PBE0-D3(BJ) predicts that the gas-phase reaction Al(iBu)Cl2 → AlCl2 + iBu has a Al-C distance to the leaving ligand in the reactant of 1.938 Å, a total Wiberg-Mayer bond order to the leaving ligand of 0.82, a relaxed force constant of the bond that breaks of 237 N/m, a Bader charge on the leaving ligand in the reactant of -0.69 e and an electronic dissociation energy to unrelaxed fragments of 365 kJ/mol.
PBE0-D3(BJ) gives the gas-phase reaction AlH2(vinyl) → AlH2 + vinyl a Al-C distance to the leaving ligand in the reactant of 1.937 Å, a total Wiberg-Mayer bond order to the leaving ligand of 0.86, a relaxed force constant of the bond that breaks of 251 N/m, a Bader charge on the leaving ligand in the reactant of -0.76 e and an electronic dissociation energy to unrelaxed fragments of 404 kJ/mol.
PBE0-D3(BJ) predicts that the gas-phase reaction AlMeCl2 → AlCl2 + Me has a Al-C distance to the leaving ligand in the reactant of 1.927 Å, a total Wiberg-Mayer bond order to the leaving ligand of 0.84, a relaxed force constant of the bond that breaks of 249 N/m, a Bader charge on the leaving ligand in the reactant of -0.70 e and an electronic dissociation energy to unrelaxed fragments of 384 kJ/mol.
PBE0-D3(BJ) predicts that the gas-phase reaction AlMe2Br → AlMeBr + Me has a Al-C distance to the leaving ligand in the reactant of 1.942 Å, a total Wiberg-Mayer bond order to the leaving ligand of 0.83, a relaxed force constant of the bond that breaks of 237 N/m, a Bader charge on the leaving ligand in the reactant of -0.73 e and an electronic dissociation energy to unrelaxed fragments of 380 kJ/mol.
PBE0-D3(BJ) predicts that the gas-phase reaction AlF3(CO) → AlF3 + CO has a Al-C distance to the leaving ligand in the reactant of 2.190 Å, a total Wiberg-Mayer bond order to the leaving ligand of 0.43, a relaxed force constant of the bond that breaks of 68 N/m, a Bader charge on the leaving ligand in the reactant of 0.03 e and an electronic dissociation energy to unrelaxed fragments of 80 kJ/mol.
PBE0-D3(BJ) gives the gas-phase reaction AlCpMe2 → AlCpMe + Me a Al-C distance to the leaving ligand in the reactant of 1.971 Å, a total Wiberg-Mayer bond order to the leaving ligand of 0.79, a relaxed force constant of the bond that breaks of 212 N/m, a Bader charge on the leaving ligand in the reactant of -0.76 e and an electronic dissociation energy to unrelaxed fragments of 368 kJ/mol.
PBE0-D3(BJ) gives the gas-phase reaction AlMe2(CF3) → AlMe2 + CF3 a Al-C distance to the leaving ligand in the reactant of 2.036 Å, a total Wiberg-Mayer bond order to the leaving ligand of 0.71, a relaxed force constant of the bond that breaks of 194 N/m, a Bader charge on the leaving ligand in the reactant of -0.82 e and an electronic dissociation energy to unrelaxed fragments of 364 kJ/mol.
PBE0-D3(BJ) gives the gas-phase reaction AlEt → Al + Et a Al-C distance to the leaving ligand in the reactant of 1.998 Å, a total Wiberg-Mayer bond order to the leaving ligand of 0.84, a relaxed force constant of the bond that breaks of 182 N/m, a Bader charge on the leaving ligand in the reactant of -0.79 e and an electronic dissociation energy to unrelaxed fragments of 303 kJ/mol.
PBE0-D3(BJ) predicts that the gas-phase reaction AlMe2(NEt2) → AlMe(NEt2) + Me has a Al-C distance to the leaving ligand in the reactant of 1.956 Å, a total Wiberg-Mayer bond order to the leaving ligand of 0.83, a relaxed force constant of the bond that breaks of 228 N/m, a Bader charge on the leaving ligand in the reactant of -0.76 e and an electronic dissociation energy to unrelaxed fragments of 388 kJ/mol.